First-principles data

DFT (r2SCAN) predicts that the CsCl-type RuAl(110) / about 5 Å of melt-quenched TiN / CsCl-type RuAl(110) junction (the lowest in energy of 3 small samples, listed from the bottom up, close-packed rows parallel) (remark: a learned potential made the glass; the film has reacted with the leads) has a mean Bader charge of the interlayer's Ti atoms of 1.74 e and a mean Bader charge of the interlayer's N atoms of -1.65 e.